Simulation summary

V<sub>2</sub>CuSi (space group P4/mmm, #123) by DFT-PBEsol => resistivity times mean free path, ρλ (in the basal plane) 8.993 10⁻¹⁶ Ω m², Poisson's ratio (Hill average) 0.382